{"formula": "monoclinic Li₂Al₂SeS₃", "sg": "#5", "xc": "HSE", "lowest ω_opt(Γ) (< 0 if imaginary) [1/cm]": 109.6}
{"formula": "monoclinic YScC", "sg": "#10", "case": "+0.8% [010] uniaxial strain", "xc": "PET-OMat-S (machine-learned potential)", "lowest ω_opt(Γ) (< 0 if imaginary) [1/cm]": 124.2}
{"formula": "monoclinic Zn₂As₃Br", "sg": "#15", "xc": "GGA-PBEsol", "lowest ω_opt(Γ) (< 0 if imaginary) [1/cm]": 46.95, "relative permittivity εr (electronic contribution, averaged over directions)": 10.97, "mean phonon thermal conductivity κph at a temperature of 300 K [W/(m K)]": 3.759, "Tr(κL)/3 at room temperature with zero isotopic mass variance [W/(m K)]": 3.787, "mean long-wavelength refractive index": 3.312}
{"formula": "orthorhombic GaAlAsN", "sg": "#26", "xc": "PET-OMAD-S (machine-learned potential)", "lowest ω_opt(Γ) (< 0 if imaginary) [1/cm]": 79.91}
{"formula": "tetragonal Sr₂Ir₂AlSi", "sg": "#99", "xc": "MACE-MPA-0 (machine-learned potential)", "lowest ω_opt(Γ) (< 0 if imaginary) [1/cm]": 88.15}
{"formula": "hexagonal Ta₃W₂N₅", "sg": "#187", "xc": "GGA-PBEsol", "lowest ω_opt(Γ) (< 0 if imaginary) [1/cm]": 74.41, "basal-plane resistivity due to electron-phonon scattering at room temperature [μΩ·cm]": 89.08, "ρc (phonon-limited, 300 K) [μΩ·cm]": 97.93, "electron-phonon coupling strength λ": 1.789, "conduction-electron mean free path at room temperature [nm]": 2.330}
{"formula": "c-BN", "case": "+3.6% [001] uniaxial strain", "xc": "AM05", "lowest ω_opt(Γ) (< 0 if imaginary) [1/cm]": 1002}
{"formula": "cubic CdSrMgMoO₆", "sg": "#216", "xc": "r2SCAN+D3(BJ)", "lowest ω_opt(Γ) (< 0 if imaginary) [1/cm]": -266.5, "extraordinary minus ordinary refractive index": 0.000}
{"formula": "cubic MgYPt₄", "sg": "#216", "case": "constrained to the MgYNi₄ lattice", "xc": "r²SCAN", "lowest ω_opt(Γ) (< 0 if imaginary) [1/cm]": -75.02}
{"formula": "Y2C electride", "sg": "R-3m", "case": "-0.8% biaxial strain in the (0001) plane", "xc": "BEEF-vdW", "lowest ω_opt(Γ) (< 0 if imaginary) [1/cm]": 128.8}
{"formula": "tetragonal InGa₃P₂Sb₂", "sg": "#115", "case": "(001) in-plane biaxial strain of -3%", "xc": "r²SCAN", "lowest ω_opt(Γ) (< 0 if imaginary) [1/cm]": 49.76}
{"formula": "tetragonal LaYMo₂B₂N₂", "sg": "#99", "xc": "PET-OMat-S (machine-learned potential)", "lowest ω_opt(Γ) (< 0 if imaginary) [1/cm]": 111.0}
{"formula": "trigonal HgZn₃S₃Se", "sg": "#156", "xc": "r²SCAN", "lowest ω_opt(Γ) (< 0 if imaginary) [1/cm]": 27.87, "mean phonon thermal conductivity κph at a temperature of 300 K [W/(m K)]": 3.006, "lattice thermal conductivity perpendicular to the c axis at room temperature [W/(m K)]": 3.846, "Tr(κL)/3 at room temperature with zero isotopic mass variance [W/(m K)]": 3.109}
{"formula": "trigonal GeSi₁₀C", "sg": "#156", "case": "-3% (0001) biaxial strain, out-of-plane dimension fixed", "xc": "SOGGA", "lowest ω_opt(Γ) (< 0 if imaginary) [1/cm]": 58.45}
{"formula": "monoclinic Li₂TeIBr₅", "sg": "#8", "case": "-1% [100] uniaxial strain", "xc": "rVV10", "lowest ω_opt(Γ) (< 0 if imaginary) [1/cm]": 57.38}
{"formula": "orthorhombic Pt₂PdSi", "sg": "#69", "xc": "GGA-PBEsol", "lowest ω_opt(Γ) (< 0 if imaginary) [1/cm]": -70.38}
{"formula": "orthorhombic Sc₂NiZn", "sg": "#38", "xc": "r²SCAN", "lowest ω_opt(Γ) (< 0 if imaginary) [1/cm]": 135.6}
{"formula": "trigonal Eu₂O₂Se", "sg": "#164", "case": "-2% [112̄0] uniaxial strain", "xc": "GGA-PBEsol", "lowest ω_opt(Γ) (< 0 if imaginary) [1/cm]": 97.12}
{"formula": "RbK2LaBr6", "sg": "R3", "xc": "r²SCAN", "lowest ω_opt(Γ) (< 0 if imaginary) [1/cm]": 35.63, "relative permittivity εr (electronic contribution, averaged over directions)": 2.548, "mean long-wavelength refractive index": 1.596, "extraordinary minus ordinary refractive index": -0.003}
{"formula": "hexagonal In₂O₃", "sg": "#194", "xc": "LC-ωPBE+SOC", "lowest ω_opt(Γ) (< 0 if imaginary) [1/cm]": 71.01}
{"formula": "trigonal Pt₄S₂Se₅Te", "sg": "#156", "case": "(0001) in-plane biaxial strain of +1.5%", "xc": "r2SCAN+D3(BJ)", "lowest ω_opt(Γ) (< 0 if imaginary) [1/cm]": 23.42}
{"formula": "monoclinic La₃Y₃Bi₃Te₂Se", "sg": "#8", "case": "at 1 GPa", "xc": "r²SCAN", "lowest ω_opt(Γ) (< 0 if imaginary) [1/cm]": 51.94}
{"formula": "tetragonal Mg₃ZnO₄", "sg": "#129", "xc": "GGA-PBEsol", "lowest ω_opt(Γ) (< 0 if imaginary) [1/cm]": 91.15, "mean phonon thermal conductivity κph at a temperature of 300 K [W/(m K)]": 18.15, "lattice thermal conductivity perpendicular to the c axis at room temperature [W/(m K)]": 19.85, "c-axis lattice thermal conductivity at room temperature [W/(m K)]": 14.74, "Tr(κL)/3 at room temperature with zero isotopic mass variance [W/(m K)]": 18.77}
{"formula": "hexagonal RuPd₅", "sg": "#189", "case": "+3% [112̄0] uniaxial strain, lateral dimensions fixed", "xc": "MACE-MPA-0 (machine-learned potential)", "lowest ω_opt(Γ) (< 0 if imaginary) [1/cm]": 69.67}